Fe2NbBr8 in C2/m; HSE06 hybrid DFT; sizes of the largest moments within atomic spheres (Fe): 3.51 μB; sizes of the largest moments within atomic spheres (Nb): 0.77 μB
AgCuNp2O8 in P-1; r2SCAN meta-GGA; sizes of spin moments (with spin-orbit coupling, Ag): 0.38 μB; sizes of spin moments (with spin-orbit coupling, Cu): 0.64 μB; sizes of spin moments (with spin-orbit coupling, Np): 0.89 μB
Al3GaZn in P21/m, #11; r2SCAN meta-GGA; absorption of a small sphere in water (400 to 700 nm): 2.5 μm²/μm³; absorption of a small sphere in water (700 to 1350 nm): 0.57 μm²/μm³
NiFeV2 in P4/mmm, #123; r2SCAN meta-GGA; absorption of a small sphere in water (400 to 700 nm): 12 μm²/μm³; absorption of a small sphere in water (700 to 1350 nm): 5.1 μm²/μm³
BaK2I4 in C2/m, #12; r2SCAN+rVV10; formation energy: -1.79 eV/atom
Ag3CrF8 in C222; r2SCAN+U; states at the Fermi level per eV per atom of its element (Ag 4d): 0.21; states at the Fermi level per eV per atom of its element (Cr 3d): 0.22; states at the Fermi level per eV per atom of its element (F 2p): 0.048
tetragonal InTlTe2; r2SCAN+rVV10; bulk over shear modulus: 1.71; longitudinal sound speed: 2.57 km/s; transverse sound speed: 1.47 km/s; mean sound speed: 1.64 km/s; Debye temperature: 152 K; minimum lattice thermal conductivity: 0.30 W/(m K) [observed: Debye temperature 148 K (TlSe type)]
In3AuPtSc3 in P-6, #174; r2SCAN meta-GGA; width of hyperbolic range: 0.00 eV; mean interband ε2 from 800 to 2500 nm: 40
Ba2NiCoN2 in Pmmm; r2SCAN meta-GGA; mean Bader basin volume (Ba): 24.2 Å³; mean Bader basin volume (Ni): 18.2 Å³; mean Bader basin volume (Co): 18.3 Å³; mean Bader basin volume (N): 13.8 Å³
AlAg2SbSe4 in P1, #1; r2SCAN+rVV10; field gradient Vzz (Al): 1.45 ×10²¹ V/m²; field gradient's asymmetry (Al): 0.61; quadrupole coupling size (Al): 5.13 MHz; highest NQR line (Al): 1.45 MHz; field gradient Vzz (Sb): -10.3 ×10²¹ V/m²; field gradient's asymmetry (Sb): 0.18
SnK2Te2S in C2/m, #12; r2SCAN+rVV10; volume: 37.5 Å³/atom
KTl2TiBr6 in P-1; r2SCAN+U+rVV10; sizes of spin moments (with spin-orbit coupling, Ti): 0.88 μB; net spin moment (with spin-orbit coupling): 1.00 μB per formula unit
FeCo2 in P-1; r2SCAN meta-GGA; nearest neighbours (Co–Co): 2.41 Å; nearest neighbours (Fe–Co): 2.43 Å
SnAu3Mg2La3 in Amm2, #38; r2SCAN meta-GGA; mean Bader basin volume (La): 23.7 Å³; mean Bader basin volume (Mg): 8.3 Å³; mean Bader basin volume (Au): 36.5 Å³; mean Bader basin volume (Sn): 30.8 Å³
TiICl2 in Amm2, #38; r2SCAN+U+rVV10; computed band gap: 1.55 eV
Ag10YCa in Pmmm, #47; r2SCAN meta-GGA; states at the Fermi level: 0.49 per eV per atom
LiNaK2I4 in Imma, #74; r2SCAN+rVV10; field gradient Vzz (Na): -0.21 ×10²¹ V/m²; field gradient's asymmetry (Na): 0.24; quadrupole coupling size (Na): 0.518 MHz; highest NQR line (Na): 0.261 MHz; field gradient Vzz (Li): -0.016 ×10²¹ V/m²; field gradient's asymmetry (Li): 0.48
C14H12F2MnO6 in P21/c, #14; r2SCAN+rVV10; electrons per atom (filled shells, Mn 3d): 5.2; band centre from the valence band top (filled shells, Mn 3d): -1.58 eV; electrons per atom (filled shells, H 1s): 0.6; band centre from the valence band top (filled shells, H 1s): -7.29 eV; electrons per atom (filled shells, C 2p): 2.5; band centre from the valence band top (filled shells, C 2p): -5.82 eV
Ni3Fe4Si in Immm, #71; r2SCAN meta-GGA; interband ε2 (3 eV): 14; interband ε2 (5 eV): 6.5
GdInPo2 in R-3m; r2SCAN+rVV10; electron effective mass: 0.63 m_e
LiAuI6 in P-1; r2SCAN+rVV10; volume: 41.2 Å³/atom
ZnMg4Ca2 in R-3m, #166; r2SCAN meta-GGA; absorption of a small sphere in water (400 to 700 nm): 16 μm²/μm³; absorption of a small sphere in water (700 to 1350 nm): 2.8 μm²/μm³
Pu2YF8 in C2/m, #12; r2SCAN+U; site moments (Pu): 4.79 μB
Al4Ga3ZnBa2 in P-4m2, #115; r2SCAN meta-GGA; nearest neighbours (Ga–Al): 2.65 Å; nearest neighbours (Zn–Al): 2.65 Å; nearest neighbours (Ba–Ga): 3.45 Å